Relaxed structures from a DFT study of interstitial O near the interface of amorphous HfO2 on amorphous InGa3Zn2O8

They can include metastable forms and reference structures, such as a clean host or a free molecule. Learned potentials proposed many of the starting structures, and made any amorphous part.

A periodic cell (Ga60Hf80In20O321Zn40, charge -1, net moment 1 μB), relaxed in HSE06:
521
Lattice="11 11 0 -11 11 0 0 0 25.96" pbc="T T T"
O 6.168 8.396 0.066
Ga 0.917 16.01 0.067
Ga 0.858 4.734 0.161
Ga -9.211 9.457 0.438
O 0.643 12.401 0.396
O 0.527 1.271 0.518
Ga 1.761 9.334 0.558
O 4.477 5.706 0.709
O -6.423 11.006 0.678
O 4.148 10.97 0.686
O 4.513 16.77 0.711
O -0.567 17.076 0.802
O -0.739 5.781 0.923
O 0.425 8.087 0.87
O 3.383 8.42 0.896
O -7.536 8.523 0.886
Zn 4.745 12.88 0.937
Zn -6.15 12.912 1.036
In -1.259 2.379 1.101
In -1.201 13.529 1.138
O 0.071 19.534 1.082
O -3.222 9.956 1.225
O 7.661 9.932 1.329
O 1.806 5.487 1.627
O 1.83 16.587 1.621
O -3.8 5.788 1.653
Zn -3.908 7.904 1.708
Zn -3.635 11.835 1.676
Zn 7.256 11.848 1.718
O -3.854 16.849 1.735
Zn 6.964 7.95 1.832
In -1.199 9.79 1.816
O 1.034 10.377 1.94
In 9.646 9.756 1.992
O -9.525 10.421 2.017
Zn -5.337 15.587 2.043
Zn 5.69 15.564 2.046
Ga -6.414 9.776 2.073
Ga 4.428 9.758 2.097
Ga 1.407 12.298 2.139
O 6.184 13.596 2.146
Ga 0.489 6.733 2.24
Ga -9.54 12.288 2.187
O -7.781 13.024 2.216
O 3.145 13.056 2.174
O -4.761 13.69 2.176
Ga 0.479 17.877 2.218
O -2.004 7.754 2.342
O 0.646 3.028 2.429
In 3.425 6.745 2.416
O 0.593 14.034 2.427
In 3.489 17.776 2.391
O -2.09 3.676 2.547
Ga -2.109 5.567 2.515
O 9.311 11.831 2.506
O -1.632 11.88 2.475
O -2.185 18.718 2.52
O -2.059 14.818 2.596
Zn 2.624 3.833 2.72
Zn 2.575 14.888 2.656
Ga -2.194 16.704 2.684
O -5.721 8.05 2.817
O 5.145 8.064 2.878
O 5.733 11.032 2.982
O -5.091 11.097 2.978
O 1.694 7.823 3.135
O 1.776 18.867 3.066
O 4.217 15.917 3.342
O 4.205 4.941 3.381
O -0.415 5.765 3.536
O 3.307 10.16 3.502
O -0.413 16.846 3.48
O -7.38 10.103 3.639
Zn -3.443 13.935 3.614
Zn 7.53 13.863 3.612
Ga 1.476 9.633 3.73
Ga -9.21 9.66 3.702
Zn -6.826 12.027 3.717
Zn 4.022 12.028 3.681
Ga 0.168 4.055 3.905
Ga 0.124 15.12 3.873
O -0.712 9.623 3.966
O -9.82 11.725 4.124
O 1.163 11.747 4.081
O -0.929 20.665 4.089
O -2.819 6.012 4.278
In -1.98 7.933 4.473
Ga -4.217 10.645 4.493
Ga 6.685 10.656 4.489
In -0.913 11.802 4.49
In 10.073 11.775 4.535
O 1.868 15.337 4.542
O -2.768 17 4.479
O 1.892 4.282 4.601
In -2.103 18.991 4.63
Ga -5.581 7.884 4.687
Ga 5.321 7.856 4.74
O -3.916 8.875 4.715
O 6.953 8.884 4.763
O 3.444 6.916 4.915
O 3.491 17.923 4.866
O -0.75 2.944 5.048
O -2.945 11.944 4.989
O 7.986 11.954 4.959
O -0.752 13.985 5.034
O -4.385 14.536 5.141
O 6.593 14.557 5.094
Ga 3.454 16.07 5.124
Ga 3.454 5.066 5.177
O -7.302 12.966 5.276
O 3.667 12.968 5.269
Ga -3.796 5.186 5.547
O 1.61 20.256 5.531
O 1.566 9.284 5.59
O -5.096 6.448 5.701
O 5.853 6.425 5.742
Ga -3.837 16.165 5.65
O -5.13 11.241 5.982
O 5.827 11.255 6.002
In -9.087 12.28 6.02
In 1.892 12.253 6.011
Ga 2.77 19.015 6.137
Ga 2.71 8.027 6.161
Zn -5.941 13.896 6.198
Zn 5.055 13.902 6.166
O -1.296 7.881 6.437
O -6.429 8.684 6.36
O 4.515 8.69 6.387
O -1.297 18.916 6.528
O -0.199 0.33 6.589
O -0.206 11.327 6.563
Zn 0.01 20.335 6.631
Zn -0.039 9.322 6.674
Ga -0.563 3.382 6.815
Ga -3.558 12.108 6.777
Ga 7.426 12.1 6.774
Ga -0.564 14.403 6.8
O 4.063 15.541 6.809
O 4.068 4.526 6.851
Ga -6.267 10.377 7.104
Ga 4.712 10.38 7.132
O 1.056 2.654 7.327
O -0.476 5.129 7.299
O -3.068 5.177 7.271
O 1.041 13.644 7.312
O -0.481 16.144 7.308
Zn -5.34 7.234 7.4
Zn 5.628 7.254 7.431
O -7.988 10.996 7.374
O 2.999 11.009 7.384
O -3.089 16.189 7.355
O -1.917 2.316 7.594
Ga -1.888 6.598 7.615
O -4.688 13.316 7.6
O -1.917 13.332 7.586
O 6.311 13.327 7.587
O 2.018 7.405 7.733
Ga -1.883 17.597 7.657
O 2.039 18.423 7.708
O -2.707 10.764 7.806
O 8.279 10.761 7.803
O -3.601 7.64 8.232
Ga 9.898 11.624 8.219
Ga -1.097 11.65 8.194
Zn 0.912 5.868 8.287
O 7.372 7.645 8.251
Zn 0.918 16.895 8.279
O -5.237 10.39 8.613
O 5.752 10.381 8.63
In -3.312 3.602 8.69
O 0.392 9.786 8.659
In -3.318 14.591 8.713
Ga 4.211 15.673 8.744
O 0.399 20.793 8.657
Ga 4.205 4.66 8.785
O 4.53 6.648 8.906
O -6.458 6.656 8.878
Ga -3.562 9.409 8.851
Ga 7.436 9.411 8.868
Ga -8.815 10.335 8.891
Ga 2.176 10.331 8.889
Zn 1.762 2.642 9.04
Zn 1.78 13.655 9.011
O 3.767 13.885 9.141
O -0.81 6.877 9.216
Zn -5.537 12.529 9.197
Zn 5.469 12.56 9.202
O -7.241 13.869 9.167
O -0.805 17.883 9.238
Ga 2.85 18.39 9.443
Ga 2.839 7.379 9.457
O 6.008 15.635 9.547
O 2.359 5.448 9.607
O -7.553 9.178 9.574
O 3.434 9.172 9.569
O -5.002 15.625 9.592
O 2.368 16.467 9.592
Ga -0.284 8.666 10.005
O -9.062 11.766 9.974
O 1.941 11.771 9.96
O -1.094 11.99 10.025
O 9.903 11.976 10.05
Ga -0.28 19.685 10.011
O -2.053 9.309 10.118
O 8.943 9.309 10.127
O -3.828 13.045 10.109
O 7.18 13.051 10.122
In -4.677 6.634 10.176
In 6.322 6.639 10.19
O -2.135 4.146 10.452
O -4.576 8.824 10.474
O 6.429 8.838 10.5
O -2.132 15.149 10.467
O 1.329 7.808 10.609
Ga 4.857 9.891 10.643
O 1.34 18.834 10.601
Ga -1.446 5.848 10.69
Ga -6.138 9.881 10.659
Ga -1.447 16.86 10.704
O 1.123 3.133 10.786
O -6.182 11.7 10.784
O 4.811 11.712 10.773
O 1.147 14.143 10.759
Ga -2.682 11.93 11.008
Ga 8.318 11.938 11.043
Zn 0.479 11.423 11.122
O -2.856 6.845 11.165
Zn -10.515 11.424 11.161
In -7.699 12.988 11.214
In 3.292 13 11.201
O -2.859 17.848 11.181
Ga 1.837 4.803 11.403
Ga 1.858 15.812 11.395
Zn -3.746 14.469 11.582
Zn 7.273 14.475 11.594
O 3.514 4.005 11.72
O -0.029 5.304 11.71
Ga -3.045 8.797 11.666
Ga 7.96 8.805 11.69
O 3.543 15.013 11.697
O -0.015 16.307 11.689
O 0.083 9.582 11.848
O -5.906 6.657 11.858
O 5.08 6.657 11.86
O 0.068 20.587 11.867
In -0.7 14.142 12.033
In -0.694 3.125 12.085
O -3.297 10.677 12.192
O 7.751 10.679 12.251
O -6.466 9.362 12.373
O 4.503 9.358 12.35
Ga 4.723 5.046 12.528
Ga 1.129 8.017 12.493
O -2.619 13.089 12.498
O 8.381 13.099 12.536
Ga 4.745 16.042 12.527
Ga 1.128 19.031 12.489
O 2.101 6.297 12.829
O -0.006 12.279 12.8
O 2.111 17.307 12.806
O -0.003 1.261 12.852
O -8.199 11.918 12.911
O 2.818 11.945 12.918
O -4.787 15.097 12.976
O 6.254 15.132 12.997
Zn -5.292 8.047 13.165
Zn 5.684 8.056 13.157
O 1.274 14.698 13.341
O 1.253 3.677 13.391
O -0.401 7.385 13.417
O -3.389 8.241 13.355
O 7.591 8.23 13.371
O -0.41 18.383 13.392
Zn -0.613 10.41 13.455
Zn 10.367 10.399 13.506
Zn -7.543 10.204 13.611
Zn 3.451 10.207 13.598
O -1.297 4.193 13.838
O -1.288 15.197 13.803
Hf 0.26 5.499 13.897
Hf 0.266 16.509 13.869
O 2.102 8.603 14.042
O 2.123 19.606 14.031
Hf 1.591 1.896 14.141
Hf -3.569 11.795 14.067
Hf 7.46 11.796 14.147
Hf 1.557 12.917 14.1
O 4.308 5.242 14.374
O 4.308 16.23 14.368
Zn -2.052 7.479 14.519
Zn -2.092 18.408 14.514
Hf 3.176 6.912 14.705
O -2.064 10.674 14.715
O -5.235 13.004 14.708
O 5.766 13.043 14.734
Hf 3.198 17.922 14.681
O 8.931 10.655 14.818
O -6.047 7.914 14.948
O 4.912 7.932 14.935
O 0.535 10.806 15.048
Hf -5.266 14.997 15.045
O -10.484 10.727 15.09
Hf 5.751 15.027 15.066
O -4.847 10.59 15.243
O 6.109 10.617 15.249
O -2.518 13.123 15.314
O 1.672 5.665 15.385
O 8.539 13.108 15.412
O 1.681 16.686 15.357
O -7.705 10.595 15.506
O 3.285 10.576 15.49
O 3.024 13.44 15.483
O -7.89 13.457 15.455
O -3.653 5.042 15.649
O -0.899 5.931 15.643
O -3.661 16.026 15.561
O -0.911 16.933 15.604
O 0.387 13.207 15.749
O 0.504 2.083 15.846
Hf -1.841 4.079 15.846
Hf -1.855 15.072 15.802
O -2.984 7.901 16.143
Hf 1.569 9.449 16.136
Hf -1.063 11.848 16.093
Hf -6.349 11.952 16.108
Hf 4.569 11.99 16.075
O -3.061 18.82 16.15
Hf -9.388 9.444 16.167
Hf 9.98 11.805 16.222
Hf -4.79 8.835 16.387
Hf 6.159 8.834 16.39
O 2.714 7.685 16.587
O 2.774 18.685 16.564
O 0.005 8.108 16.721
O 0.02 19.09 16.696
O -5.555 14.967 17.035
O 5.395 14.964 17.05
Hf 1.913 3.019 17.129
O -0.019 4.059 17.056
Hf 0.682 6.189 17.107
Hf 1.812 13.982 17.143
O -0.035 15.135 17.061
Hf 0.706 17.192 17.079
O -5.443 7.139 17.541
O 5.477 7.185 17.538
O -0.924 10.395 17.505
O 10.103 10.326 17.591
O -4.975 12.198 17.589
O 5.885 12.22 17.577
O -2.541 15.325 17.709
Hf -1.863 19.48 17.7
O -2.521 4.176 17.757
Hf -4.106 5.54 17.839
Hf -1.852 8.475 17.765
O -6.045 9.683 17.82
O 7.458 9.669 17.826
O -7.411 12.866 17.825
O -1.481 12.889 17.842
Hf -4.136 16.646 17.798
O -3.508 9.648 17.91
O 4.896 9.694 17.872
O -8.88 10.119 17.911
O 2.12 10.122 17.857
O 3.444 12.86 17.869
O -1.408 1.683 18.034
O 2.207 4.85 18.004
O 2.183 15.799 18.006
Hf -7.199 7.996 18.387
Hf 3.659 8.059 18.434
O 1.224 1.919 18.614
O 0.999 12.779 18.559
O -2.73 6.781 18.678
O -2.743 17.889 18.711
Hf -5.661 13.833 18.787
Hf 5.213 13.844 18.809
Hf -0.866 3.496 18.93
O -0.225 5.689 18.917
Hf -0.942 14.709 18.91
O -0.225 16.801 18.921
O 1.743 18.451 18.879
O 1.641 7.473 18.964
Hf 6.257 10.9 19.104
Hf -4.541 10.935 19.199
Hf -0.914 11.496 19.211
Hf 2.602 11.497 19.313
Hf -8.293 11.557 19.275
O -4.897 15.783 19.408
Hf 9.959 11.145 19.484
O 6.129 15.696 19.473
O -0.806 19.544 19.529
O -0.871 8.35 19.558
O 3.873 17.372 19.64
O 3.841 6.465 19.678
O -4.035 13.111 19.8
O 6.826 13.102 19.775
Hf 1.787 5.59 19.922
O -6.317 11.917 19.929
Hf 1.798 16.597 19.937
O -7.634 9.327 20.014
O 8.071 10.812 20.049
O 4.545 11.94 19.971
O 3.159 9.404 20.074
O -2.583 10.801 20.096
O 0.733 10.761 20.142
O -10.135 10.757 20.19
O -2.072 4.401 20.304
O 0.728 14.911 20.338
O -2.12 15.607 20.265
Hf 1.189 19.752 20.338
O 0.753 3.865 20.37
Hf -1.522 6.404 20.448
O -6.769 14.435 20.406
O 4.122 14.462 20.426
O -1.012 1.914 20.493
Hf 0.929 8.745 20.508
O -1.172 13.139 20.45
Hf -1.516 17.607 20.456
O 5.91 9.685 20.817
O -4.792 9.721 20.871
O 2.289 12.605 21.139
Hf 4.771 5.328 21.172
O -8.533 12.537 21.151
Hf 7.5 14.282 21.238
Hf 4.707 16.332 21.225
O 0.485 17.911 21.203
O 0.408 6.721 21.265
O -2.883 7.634 21.333
Hf -3.333 14.295 21.279
O -2.963 18.784 21.338
Hf 0.668 2.221 21.524
Hf 0.501 13.312 21.577
O 2.676 5.563 21.733
O 9.811 9.981 21.667
Hf -2.824 9.59 21.767
Hf 7.73 9.715 21.771
O 2.658 16.694 21.763
Hf 4.24 8.996 21.88
Hf -6.553 9.084 21.856
O -0.651 9.417 21.933
O -4.393 4.919 22.004
O -5.707 7.197 22.008
O 5.255 7.181 22.03
Hf -6.7 13.031 21.992
Hf 4.148 12.995 21.988
O -4.321 15.953 21.959
O 2.232 8.377 22.137
O 2.344 19.57 22.086
O -1.849 16.813 22.434
O -1.865 5.661 22.547
O 4.157 10.933 22.525
O -6.595 10.999 22.509
O 6.16 13.12 22.477
O -4.692 13.205 22.509
O -2.332 2.738 22.826
O -2.226 13.886 22.929
O 4.201 14.943 22.875
O -6.686 15.011 22.872
Hf -3.751 6.671 22.969
Hf -3.756 17.707 22.952
O 0.572 3.351 23.141
Hf 1.602 6.678 23.069
O 0.482 14.515 23.138
Hf 1.684 17.959 23.103
O 0.399 0.881 23.289
O 0.408 11.964 23.261
O -3.864 8.735 23.392
O 7.034 8.736 23.494
Hf 10.204 10.351 23.513
O -2.254 10.691 23.453
O 8.235 10.994 23.453
O -0.015 19.411 23.487
Hf -1.255 4.186 23.77
Hf -0.253 10.11 23.753
O -7.669 12.793 23.949
Hf -1.303 15.505 23.856
O 0.365 8.127 23.978
O 4.163 8.898 24.031
O -6.736 8.996 24.024
O 3.118 12.704 24.032
Hf 7.127 13.111 24.337
O 0.308 16.898 24.348
O 3.214 17.326 24.308
O 3.078 6.266 24.399
Hf -3.803 13.291 24.418
O 0.295 5.703 24.5
O -5.183 5.958 24.468
O 5.819 5.99 24.478
Hf 3.845 10.85 24.562
Hf -6.851 10.959 24.562
O -4.735 11.355 24.666
Hf 1.244 13.256 24.679
O -2.453 17.715 24.712
Hf 1.395 1.913 24.778
Hf 4.125 4.402 24.773
O -2.609 6.781 24.779
O 5.926 11.322 24.77
Hf 4.183 15.491 24.753
O -2.928 3.887 24.939
O 1.818 10.255 24.944
O -2.96 15.082 24.972
O 1.43 19.127 24.991
Hf -3.438 9.871 25.075
O 9.405 9.48 25.244
Hf 7.348 9.932 25.185
O -8.804 10.833 25.182
Hf 4.577 7.405 25.325
Hf -6.395 7.482 25.338
Hf -0.706 18.575 25.304
Hf -0.806 7.292 25.378
O -5.522 14.013 25.412
O 5.451 14.001 25.378
O 2.344 14.889 25.435
O -0.308 3.376 25.501
O 2.343 3.684 25.515
O -1.345 9.399 25.456
O -0.306 14.627 25.546
Zn -3.726 5.424 25.743
Zn -3.713 16.623 25.813
O -4.721 8.394 25.929
O 8.158 12.277 25.916
O -2.71 12.499 25.95
